DFT results

compound & space group & theory & density of states within about 0.2 eV of the Fermi energy [states/eV per atom] & ⟨vF⟩ [10⁵ m/s] \\
\hline
TiTaZnC & #160 & DFT-HSE06 & 0.448 & 4.093 \\